DFT results

crystal, system, functional, remark, result
"chlorinated monoclinic HfO2(-111), with 2.3 terminal Cl and 6.9 bridging Cl per nm²", "butanethiol adsorbed, 1.31 nm² cell", transition-state theory on rev-vdW-DF2//r2SCAN+rVV10, not checked against measurements; includes the strain of a crowded layer, log10 of the rate constant of molecular desorption in s⁻¹ (150 °C) 12.5
"NH2/H-terminated Si(100)-(2×1) (one of each per dimer, all NH2 on the same side of the dimer row)", "band of the antisymmetric N-H stretch of NH2 bonded to Si (one mode per cell) at the reacting site after the step N-H* + SiMe3(NMe2) → N-SiMe3* + HNMe2, simulation cell of 1.2 nm²", rev-vdW-DF2, the product may have lower forms, harmonic wavenumber 3436 cm-1
α-cristobalite SiO2(101) slab with single (Q3) silanols at a coverage of 4.9 nm⁻², "Si atom (in C4H11O3Si; bonded to 3 O, and to O of the surface) of the adsorbed product of the step O-Si(OEt)3* + H2O → O-Si(OH)(OEt)2* + EtOH (earlier: Si(OEt)4 binds at O-H and loses OEt as EtOH), coverage 0.61 × 10¹⁴ cm⁻²", r2SCAN ΔSCF on r2SCAN+rVV10 geometries, "its lab check passed, but had no case like this; the product may have lower forms", "core-level Si 2p3/2 binding energy (from the vacuum level of the adsorbate-free surface, calibrated to one measured line) 108.44 eV; core-level Si 2p3/2 binding-energy shift (relative to the substrate's own line) -0.20 eV; initial-state part of the Si 2p3/2 shift (relative to the substrate's own line) -0.29 eV; final-state (screening) part of the Si 2p3/2 shift (relative to the substrate's own line) 0.09 eV"
SiO2 on the polar faces of 4H-SiC (model 4), "regular C-C bond with added H (charge +1; 0.2 Å into the 4H-SiC from the interface at the Si face (0001) of 4H-SiC; nearest its centre are C at 1.1 Å, H at 1.4 Å and C at 1.5 Å) in a stack", PBEsol on HSE06 geometries, atoms' shifts narrowly missed their lab check; one small model of the interface; the passivant doesn't stay bonded at the defect, initial-state C 1s binding-energy shift caused by the defect (one atom 1.1 Å from the defect's centre) 0.63 eV; initial-state C 1s binding-energy shift caused by the defect (one atom 1.5 Å from the defect's centre) 0.51 eV; initial-state Si 2p binding-energy shift caused by the defect (one atom 1.9 Å from the defect's centre) 1.06 eV; initial-state O 1s binding-energy shift caused by the defect (one atom 2.1 Å from the defect's centre) 2.82 eV; initial-state Si 2p binding-energy shift caused by the defect (one atom 2.3 Å from the defect's centre) 0.48 eV; initial-state C 1s binding-energy shift caused by the defect (one atom 2.6 Å from the defect's centre) 0.40 eV
bare Cu(111) surface, "reaction HfCpCl3 → HfCl3* + C5H5* (HfCpCl3 = trichloro(cyclopentadienyl)hafnium), lateral cell area 0.88 nm², under 10 Pa of gas", transition-state theory on r2SCAN+rVV10, "this method missed its lab check on sticking probabilities; the product can fall back, so it assumes a further step that takes 1 s; with estimated vibrations", "log10 of the net rate per site in s⁻¹, ignoring competing reactions (150 °C) -2.0; log10 of the net rate per site in s⁻¹, ignoring competing reactions (250 °C) -4.2; log10 of the net rate per site in s⁻¹, ignoring competing reactions (350 °C) -5.7; log10 of the net rate per site in s⁻¹, ignoring competing reactions (450 °C) -6.8"
a-In–Ga–Zn–O with cation ratio In:Ga:Zn = 1:1:4, "O atom (bonded to 1 In, 1 Ga and 2 Zn; 3.90 Å from the defect) at an O vacancy holding two H (charge 0; as two H on metals; the missing O was bonded to 2 Ga and 1 Zn; nearest metals Zn at 1.9 Å, Ga at 1.9 Å, Ga at 2.1 Å, Ga at 3.0 Å and Ga at 3.1 Å)", r2SCAN meta-GGA, not checked against measurements; a learned potential made the glass; includes a lasting rearrangement of the glass; with the core hole its sign may differ, initial-state O 1s binding-energy shift (relative to its element's mean in the defect-free film) 0.10 eV; initial-state O 1s binding-energy shift (relative to the same atom without the defect) 0.00 eV
amorphous Ga2O3, "H atom (neighbours Ga at 1.60 Å (which has 4 O), Ga at 1.81 Å (3 O); nearest O at 2.38 and 2.58 Å; H at 2.22 Å) at an O vacancy holding two H (charge 0; as two H on metals; the missing O was bonded to 3 Ga; nearest metals Ga at 1.6 Å, Ga at 1.8 Å, Ga at 2.7 Å, Ga at 2.8 Å and Ga at 3.4 Å)", r2SCAN meta-GGA, "such values missed their lab check, which had only other elements; a learned potential made the glass", quadrupole coupling C_Q of ²H 0.089 MHz; field-gradient asymmetry η 0.13
W at the Σ5 (310)[001] symmetric tilt grain boundary in fcc Rh, "Rh-site substitution, solute areal density 1.09 nm⁻²", LAK + Landauer transport, the same calculation in r2SCAN missed its lab check on pure metals' clean boundaries; may not be converged, specific resistance added to the clean boundary's 0.034 fΩ m²; specific resistance 0.536 fΩ m²; mean electron reflection probability 56.1 %; Landauer conductance per area 1.046 ×10¹⁵ S/m²